| Formula | Case | Method | Remark | Result |
|---|---|---|---|---|
| 0.25 ML O(hcp)/Ru(0001)-(2×2) | C atom (bonded to H and C, and to 2 Ru of the surface; one of 2 alike) of intact adsorbed C2H2, at a coverage of 0.99/nm² | r2SCAN ΔSCF on r2SCAN+rVV10 geometries | - | C 1s core-level binding energy (CLBE, Fermi-level reference, aligned to one measured peak) 283.39 eV |
| β-Si3N4(0001) with 6.0 NH2 and 6.0 NH per nm² | C atom (in a molecule with no bond to the surface; bonded to 3 H and C; one of 3 alike) of intact adsorbed dicobalt hexacarbonyl tert-butylacetylene, coverage 0.67 per nm² | PBEsol ΔSCF on r2SCAN+rVV10 geometries | its lab check passed, but had no case like this | C 1s BE (vs. E_vac of the adsorbate-free surface, one-point calibration to experiment) 289.51 eV |
| amorphous SiO2 with surface densities of 2.1 OSi(CH3)3 and 2.1 OH per nm² | C atom (in C11H20O2; bonded to H and 2 C) of reacted 2,2,6,6-tetramethyl-3,5-heptanedione (enol) (turned into C12H23O2 (with CH3 from the slab, on Si)), at a coverage of 0.69/nm² | r2SCAN ΔSCF on r2SCAN+rVV10 geometries | its lab check passed, but had no case like this; one small patch, and a learned potential made the glass; the surface is metastable, as it has a lower form; other products may be lower | C 1s BE (vs. E_vac of the adsorbate-free surface, one-point calibration to experiment) 288.40 eV |
| surface-hydroxylated (0001) α-Al2O3 (areal density of bridging OH = 15.3 nm⁻²) | C atom (in C2H7NSi; bonded to 3 H and N; one of 2 alike) of the adsorbed product of the step O-H* + O-SiH(NMe2)2* → (O)2SiH(NMe2)* + HNMe2 (earlier: SiH(NMe2)3 binds at O-H and loses NMe2 as HNMe2), at a coverage of 0.73/nm² | PBEsol ΔSCF on r2SCAN+rVV10 geometries | its lab check passed, but had no case like this; the product may have lower forms | C 1s BE (vs. E_vac of the adsorbate-free surface, one-point calibration to experiment) 289.73 eV |
| fluorinated monoclinic HfO2(-111), with 18.3 F per nm² | C atom (bonded to 3 H and N; one of 6 alike) of intact adsorbed ZrCp(NMe2)3, coverage 0.76 per nm² | HSE06 ΔSCF on r2SCAN+rVV10 geometries | its lab check passed, but had no case like this; the surface is metastable, as it has a lower form; partly dissociated, with a bond stretched by over 18%; a bond of the surface opens | C 1s BE (vs. E_vac of the adsorbate-free surface, one-point calibration to experiment) 292.30 eV |
| (2×2) adatom and rest-atom reconstruction of bare Si(111) | C atom (in CH3; bonded to 3 H, and to Si of the surface) of reacted AlMe2Cl (split into CH3AlCl (on Si) and CH3 (on Si)), at a coverage of 0.65/nm² | r2SCAN ΔSCF on r2SCAN+rVV10 geometries | its lab check passed, but had no case like this; the real surface's full reconstruction is left out; other products may be lower | C 1s BE (vs. E_vac of the adsorbate-free surface, one-point calibration to experiment) 288.97 eV |